DFT results

Calculations on BaAgSn (space group P63/mmc) with DFT-r2SCAN yield a maximum atomic magnetic moment μ_max of 0.05 μ_B, a magnetic polarization J of 0.03 T and a magnitude of the spin polarization at the Fermi level of 61 %.
With DFT-r2SCAN, we obtain for Be2Co (space group #181) a maximum atomic magnetic moment μ_max of 0.35 μ_B, a magnetic polarization J of 0.14 T, a magnitude of the spin polarization at the Fermi level of 28 % and an energetic preference for ferromagnetism over the lowest-lying alternative ordering of 6.5 meV per magnetic atom.
With DFT-PBE, we obtain for Mn3GeN (space group #63) a maximum atomic magnetic moment μ_max of 2.04 μ_B, a magnetic polarization J of 0.00 T, a magnitude of the spin polarization at the Fermi level of 0.0 % and an energetic preference for ferromagnetism over the lowest-lying alternative ordering of -21 meV per magnetic atom. As measured, Mn3GeN (T4 tetragonal, I4/mcm) has a saturation moment per atom of 0.158 μB (approximate, extrapolated to 0 K and infinite field).
Calculations on BiBe2Ni4Mn (space group #129) with r²SCAN+rVV10 yield a maximum atomic magnetic moment μ_max of 3.48 μ_B, a magnetic polarization J of 0.00 T, a magnitude of the spin polarization at the Fermi level of 0.0 % and an energetic preference for ferromagnetism over the lowest-lying alternative ordering of -265.4 meV per magnetic atom.
With r²SCAN+U, we obtain for FeSiO4 (space group #82) a maximum atomic magnetic moment μ_max of 3.17 μ_B, a magnetic polarization J of 0.00 T and an energetic preference for ferromagnetism over the lowest-lying alternative ordering of -8.1 meV per magnetic atom.
With DFT-r2SCAN, we obtain for Na2EuO3 (space group Cmmm) a maximum atomic magnetic moment μ_max of 5.77 μ_B, a magnetic polarization J of 0.67 T, a magnitude of the spin polarization at the Fermi level of 100 % and an energetic preference for ferromagnetism over the lowest-lying alternative ordering of 3 meV per magnetic atom.
Calculations on MnCuLiSe2 (space group #82) with DFT-HSE06 yield a maximum atomic magnetic moment μ_max of 4.36 μ_B, a magnetic polarization J of 0.00 T and an energetic preference for ferromagnetism over the lowest-lying alternative ordering of -56 meV per magnetic atom.
With r²SCAN+U+rVV10, we obtain for TcMnI6 (space group #189) a maximum atomic magnetic moment μ_max of 4.50 μ_B, a magnetic polarization J of 0.00 T and an energetic preference for ferromagnetism over the lowest-lying alternative ordering of -58 meV per magnetic atom.
With r²SCAN+rVV10, we obtain for ReF6 (rhenium(VI) fluoride) (space group #15) (remark: the magnetic order is undecided) a maximum atomic magnetic moment μ_max of 0.43 μ_B, a magnetic polarization J of 0.12 T and an energetic preference for ferromagnetism over the lowest-lying alternative ordering of 0.0 meV per magnetic atom.
With r²SCAN+U, we obtain for Co2AgCl6 (space group #11) a maximum atomic magnetic moment μ_max of 2.68 μ_B, a magnetic polarization J of 0.00 T and an energetic preference for ferromagnetism over the lowest-lying alternative ordering of -2 meV per magnetic atom.
With r²SCAN+rVV10, we obtain for BiLa2 (space group #139) a maximum atomic magnetic moment μ_max of 0.25 μ_B, a magnetic polarization J of 0.11 T, a magnitude of the spin polarization at the Fermi level of 15 % and an energetic preference for ferromagnetism over the lowest-lying alternative ordering of 5 meV per magnetic atom.
With DFT-r2SCAN, we obtain for V3Cr2Se6 (space group #12) a maximum atomic magnetic moment μ_max of 2.89 μ_B and a magnetic polarization J of 0.00 T.
With DFT-r2SCAN, we obtain for Ti5P3H (space group #193) a maximum atomic magnetic moment μ_max of 0.36 μ_B, a magnetic polarization J of 0.18 T, a magnitude of the spin polarization at the Fermi level of 27 % and an energetic preference for ferromagnetism over the lowest-lying alternative ordering of 4 meV per magnetic atom.
Calculations on Na2MnSe2 (space group Ibam) with r²SCAN+rVV10 yield a maximum atomic magnetic moment μ_max of 4.08 μ_B, a magnetic polarization J of 0.00 T and an energetic preference for ferromagnetism over the lowest-lying alternative ordering of -243 meV per magnetic atom.
With r²SCAN+U+rVV10, we obtain for Mn2Rb3F9 (space group #5) (remark: the magnetic order is undecided) a maximum atomic magnetic moment μ_max of 3.22 μ_B, a magnetic polarization J of 0.42 T and an energetic preference for ferromagnetism over the lowest-lying alternative ordering of 0.0 meV per magnetic atom.
Calculations on MnMg2O3 (space group #164) with r²SCANh yield a maximum atomic magnetic moment μ_max of 4.20 μ_B, a magnetic polarization J of 0.00 T and an energetic preference for ferromagnetism over the lowest-lying alternative ordering of -86 meV per magnetic atom.